| Formula | System | Theory | Remark | Decadic logarithm of the reactive sticking coefficient at 300 °C in the absence of blocking by the layer |
|---|---|---|---|---|
| splitting of surface-bound (CH3)2NNH2 into surface-bound CH3N(CH2)NH2 and H on the rhodium (111) surface already carrying 1.9 ethylcyclopentadienyl ligands per square nanometer | supercell area of 1.57 nm² | harmonic transition-state theory on r2SCAN+rVV10//rev-vdW-DF2 | the same calculation in rev-vdW-DF2 missed its lab check on clean surfaces' barriers; any barrier to entering the layer is left out; the slab's lower magnetic state isn't used; may be too fast, as any rise to the separated fragments isn't counted | 0.0 |
| reaction chd* → cyclo[CH2CHCHCHCHCH]* + H* on Ru(0001) precovered with 1.3 cod per nm² | 1.59 nm² cell, chd: 1,3-cyclohexadiene, cod: 1,5-cyclooctadiene | harmonic transition-state theory on rev-vdW-DF2 | this method missed its lab check on clean surfaces' barriers; any barrier to entering the layer is left out; may be too fast, as any rise to the separated fragments isn't counted | 0.0 |